{"compound": "amorphous-phase La2Si2O7", "system": "reaction La-O + HBr → La-Br + H-O of one molecule with one La-O bond, one 2.64 Å bond taken as typical, La (attacked, 8 O neighbours) and O (leaving, 1 Si and 3 La neighbours at 94°, 98° and 113° to the bond), once reacted", "method": "r2SCAN+rVV10", "remark": "a learned potential made the glass; other bonds change too; the molecule falls apart with no barrier; the attacked bond doesn't fully break", "La(attacked)–O(leaving) distance [Å]": 2.74, "La(attacked)–Br(molecule) distance [Å]": 2.90, "d(Br_molecule–H_transferred) [Å]": 3.92, "d(O_leaving–H_transferred) [Å]": 1.05}